{"formula": "Co₃Zn", "sg": "R3̄m", "case": "(112̄0) face, film thickness 7.5 Å", "xc": "DFT-PBEsol", "mean distance to the nearest neighbour [Å]": 2.368, "distance between the film's outermost nuclei [Å]": 6.656, "shortest distance between two atoms [Å]": 2.316}